Computed values

r2SCAN+rVV10 gives BaAu2GeSe3S [P1] (at 300 K) a phonon thermal conductivity along the a axis of 1.4 W/m-K, a lattice thermal conductivity along the b axis of 0.84 W/m-K and a κph ∥ c of 0.90 W/m-K.

r2SCAN meta-GGA predicts that orthorhombic CoScB4 [No. 55] has a vibrational free energy at 50 K of 95 meV atom⁻¹, a vibrational free energy at 100 K of 94 meV atom⁻¹, a vibrational free energy at 200 K of 90 meV atom⁻¹, a vibrational free energy at 298 K of 81 meV atom⁻¹, a vibrational free energy at 600 K of 22 meV atom⁻¹ and a vibrational free energy at 1000 K of -108 meV atom⁻¹.